DFT results

r²SCAN+U+rVV10 shifted to the HSE06 gap gives rhombohedral MnGe3Br8 [R-3m, rhombohedral] a refractive index in the long-wavelength limit of 2.31, an optical dielectric constant of 5.35, a real part of the complex refractive index at 589 nm of 2.45, a zero-frequency electronic birefringence Δn(0) of 0.100, a birefringence at a wavelength of 589 nm of 0.122 and a constringence of 13.
r²SCAN predicts that monoclinic Pd5Se4 [P21/c, monoclinic] has a density of states at the Fermi level of 0.39 per eV per atom.